yttrium zirconate (C2/m, No. 12) by mBJ => computed widest gap near the Fermi level 5.939 eV, computed gap between filled and empty levels 5.939 eV
BaO$_3$Sn$_2$ (Cmcm, No. 63) by HSE06 => volume 20.9 Å³ per atom
La$_2$O$_5$Zr (Cmcm, No. 63), Va$_{\mathrm{O}}^{×}$ center (next to 3 La and 1 Zr), calculated in a cell of 32 atoms by HSEsol => computed widest gap near the Fermi level 3.658 eV, computed gap between filled and empty levels 1.411 eV
AgBa$_2$O$_6$Sb(100) slab (I4/m, No. 87), 8.4 Å thick layer by HSE06 => electron affinity 5.04 eV
MnO$_8$Rh$_2$Te (P2/m, No. 10), Mn$_{\mathrm{Rh}}^{×}$ center, calculated in a cell of 24 atoms by r2SCAN => density of states within about 0.4 eV of the Fermi level 0.276 states/eV per atom, spin polarisation near the Fermi level 56.59 %, net spin moment of the cell 10 μB, largest spin moment on one atom 3.083 μB
KCl2 (C2/m), (010) surface, 4.3 Å film by r2SCAN => surface energy 0.26 J/m²
MnSn2O2Cl2, sheet by r2SCAN => electron affinity 3.34 eV
InKS(001) slab (Cmcm, No. 63), 6.0 Å thick layer by HISS => computed band gap 2.18 eV
NbNiSn (P6$_3$/mmc, No. 194), Va$_{\mathrm{Sn}}^{×}$ center, relative to the pure elements, supercell of 36 atoms by PBEsol => defect formation energy 2.79 eV
MgNi$_2$Sb (Fm$\bar{3}$m, No. 225), Mn$_{\mathrm{Ni}}$ center, on 1 of 16 sublattice sites by r2SCAN+rVV10 => substitution energy 0.51 eV
ordered In$_{0.2}$Al$_{0.8}$Sb(100) slab (I$\bar{4}$m2, No. 119), 6.6 Å thick layer by HSE06 => surface energy 0.61 J/m²
Ga$_4$Pt$_3$Y (P4/mmm, No. 123), Va$_{\mathrm{Y}}^{×}$ center, relative to the pure elements, supercell of 32 atoms by MACE-MPA-0 (machine-learned potential) => defect formation energy 3.86 eV